Computed values

## SrAuGa3 (Cmcm)
DFT-r2SCAN results
elastic constant (C44): 32.9 GPa
elastic constant (C55): 45.3 GPa
elastic constant (C66): 39.3 GPa

## Bi4Pd3 (C2/m, #12)
DFT-r2SCAN results
elastic constant (C46): 3.9 GPa

## Pd2Ti3Zn (P4mm, #99)
DFT-r2SCAN results
elastic constant (C11): 196 GPa
elastic constant (C12): 112 GPa
elastic constant (C13): 136 GPa
elastic constant (C33): 157 GPa
elastic constant (C44): 78.1 GPa
elastic constant (C66): 76.6 GPa

## CrTe2 (P63mc, #186)
r2SCAN+rVV10 results
elastic constant (C11): 70.2 GPa
elastic constant (C12): 27.8 GPa
elastic constant (C13): 24.4 GPa
elastic constant (C33): 47.9 GPa
elastic constant (C44): 8.0 GPa